Calculated properties

With r²SCAN + a Boltzmann size-effect model, we obtain for Rh3Li (No. 44) ((100) surface orientation, in-plane transport direction orthogonal to [001], no grain boundaries, purely diffuse surface scattering) (remark: not checked against measurements; its bulk resistivity comes from a calculation that missed its lab check) a thin-film resistivity at 295 K and 5 nm thickness of 27.1 μΩ·cm, a thin-film resistivity at 295 K and 10 nm thickness of 23.0 μΩ·cm and a thin-film resistivity at 295 K and 20 nm thickness of 20.7 μΩ·cm.